{"compound": "3C-carborundum", "space_group": "F4̄3m", "system": "C vacancy, net spin 0 μB at charge +2 and 1 μB at charge +1", "method": "HSE06 + one-dimensional multiphonon theory", "remark": "such values missed their lab check badly, and real capture can be far faster", "direct multiphonon hole capture cross-section at room temperature, charge state +1 [cm²]": 8.1e-22, "direct multiphonon hole capture cross-section at 150 K, charge state +1 [cm²]": 3.5e-23, "direct multiphonon hole capture cross-section at 450 K, charge state +1 [cm²]": 8.2e-21, "hole capture coefficient Cp at room temperature by direct multiphonon capture, initial charge state +1 [cm³/s]": 7.2e-15, "thermal activation energy of σp near 300 K, hole capture by the defect in charge state +1 [eV]": 0.14}
{"compound": "diamond cubic Si", "space_group": "Fd-3m", "system": "Ir on Si's site, net spin 0 μB at charge +1 and 1 μB at charge 0", "method": "HISS + one-dimensional multiphonon theory with HSE06 coupling", "remark": "from an extrapolated curve; other routes probably dominate; such values missed their lab check badly, and real capture can be far faster", "direct non-radiative multiphonon capture cross-section for electrons at room temperature, defect initially in charge state +1 [cm²]": 7.9e-20, "direct multiphonon hole capture cross-section at room temperature, charge state 0 [cm²]": 1.4e-22}
{"compound": "beta-gallium sesquioxide", "system": "N on the O site complexed with a Ga vacancy, on the Ga site with 4 O neighbours at a mean 1.84 Å and the O site with 3 Ga neighbours at a mean 1.87 Å, net spin 2 μB at charge 0 and 1 μB at charge -1", "method": "r2SCAN + one-dimensional multiphonon theory with HSE06 coupling", "remark": "one charge is never the lowest (negative U); such values missed their lab check badly, and real capture can be far faster", "direct non-radiative multiphonon capture cross-section for electrons at room temperature, defect initially in charge state 0 [cm²]": 1.7e-16}
{"compound": "hafnium zirconate", "space_group": "Pc", "system": "La on the Zr site complexed with an O vacancy, on the O site with 1 Hf + 2 Zr neighbours at a mean 2.11 Å, net spin 1 μB at charge 0 and 0 μB at charge -1", "method": "HSE06 + one-dimensional multiphonon theory", "remark": "such values missed their lab check badly, and real capture can be far faster", "direct non-radiative multiphonon capture cross-section for electrons at room temperature, defect initially in charge state 0 [cm²]": 2e-15, "direct non-radiative multiphonon capture cross-section for electrons at 150 K, defect initially in charge state 0 [cm²]": 2.5e-15, "direct non-radiative multiphonon capture cross-section for electrons at 450 K, defect initially in charge state 0 [cm²]": 1.7e-15, "direct multiphonon rate coefficient for electron capture at room temperature into the defect with initial charge q = 0 [cm³/s]": 1.7e-08, "apparent activation energy for thermally activated electron capture, from σn(T) near 300 K, capture at charge 0 [eV]": -0.01}
{"compound": "monoclinic hafnium(IV) oxide", "space_group": "P2₁/c", "system": "C on the O site complexed with an O vacancy, on the O site with 4 Hf neighbours at a mean 2.20 Å and the O site with 3 Hf neighbours at a mean 2.08 Å, net spin 1 μB at charge -1 and 0 μB at charge -2, in a metastable form at charge -2", "method": "DD-r2SCAN + one-dimensional multiphonon theory with HSE06 coupling", "remark": "such values missed their lab check badly, and real capture can be far faster", "direct non-radiative multiphonon capture cross-section for electrons at room temperature, defect initially in charge state -1 [cm²]": 6.5e-18}
{"compound": "indium gallium zinc oxide", "space_group": "P2/m", "system": "W on the In site complexed with a Zn antisite on the Ga site, with its cations ordered, on the In site with 6 O neighbours at a mean 2.19 Å, net spin 1 μB at charge +1 and 2 μB at charge 0, in a metastable form at charge +1", "method": "r2SCAN + one-dimensional multiphonon theory with HSE06 coupling", "remark": "one charge would lose its carrier to a band; other routes probably dominate; such values missed their lab check badly, and real capture can be far faster", "direct non-radiative multiphonon capture cross-section for electrons at room temperature, defect initially in charge state +1 [cm²]": 2.3e-21, "direct multiphonon hole capture cross-section at room temperature, charge state 0 [cm²]": 1.2e-20}
{"compound": "rutile tin(IV) oxide", "system": "O vacancy, net spin 1 μB at charge +1 and 0 μB at charge 0", "method": "DD-r2SCAN + one-dimensional multiphonon theory with HSE06 coupling", "remark": "from an extrapolated curve; near or past the s-wave limit, so it only shows fast capture; such values missed their lab check badly, and real capture can be far faster", "direct non-radiative multiphonon capture cross-section for electrons at room temperature, defect initially in charge state +1 [cm²]": 3.5e-12}
{"compound": "monoclinic zirconium(IV) oxide", "space_group": "P2₁/c", "system": "Zr self-interstitial, net spin 1 μB at charge +1 and 0 μB at charge 0", "method": "DD-r2SCAN + one-dimensional multiphonon theory with HSE06 coupling", "remark": "near or past the s-wave limit, so it only shows fast capture; such values missed their lab check badly, and real capture can be far faster", "direct non-radiative multiphonon capture cross-section for electrons at room temperature, defect initially in charge state +1 [cm²]": 1.4e-13}
{"compound": "wurtzite gallium mononitride", "system": "P on the N site complexed with an interstitial F atom, net spin 0 μB at charge +3 and 1 μB at charge +2, in a metastable form at charge +2", "method": "HISS + one-dimensional multiphonon theory with HSE06 coupling", "remark": "it has rearranged away from the named sites; one charge is never the lowest (negative U); from an extrapolated curve; near or past the s-wave limit, so it only shows fast capture; such values missed their lab check badly, and real capture can be far faster", "direct non-radiative multiphonon capture cross-section for electrons at room temperature, defect initially in charge state +3 [cm²]": 6.2e-12}
{"compound": "β-trisilicon tetranitride", "space_group": "P6₃/m", "system": "Mg on the Si site complexed with Ti on the Si site, net spin 0 μB at charge 0 and 1 μB at charge -1, in a metastable form at charge -1", "method": "HSE06 + one-dimensional multiphonon theory", "remark": "one vibration describes it poorly; other routes probably dominate; such values missed their lab check badly, and real capture can be far faster", "direct multiphonon hole capture cross-section at room temperature, charge state -1 [cm²]": 4.4e-16, "direct multiphonon hole capture cross-section at 150 K, charge state -1 [cm²]": 2.3e-17, "direct multiphonon hole capture cross-section at 450 K, charge state -1 [cm²]": 1.6e-15, "hole capture coefficient Cp at room temperature by direct multiphonon capture, initial charge state -1 [cm³/s]": 5e-09, "thermal activation energy of σp near 300 K, hole capture by the defect in charge state -1 [eV]": 0.10}
{"compound": "low quartz (silicon(IV) oxide)", "system": "Zr on the Si site complexed with an O vacancy, net spin 0 μB at charge 0 and 1 μB at charge -1", "method": "DD-r2SCAN + one-dimensional multiphonon theory with HSE06 coupling", "remark": "from an extrapolated curve; such values missed their lab check badly, and real capture can be far faster", "direct non-radiative multiphonon capture cross-section for electrons at room temperature, defect initially in charge state 0 [cm²]": 7.1e-18}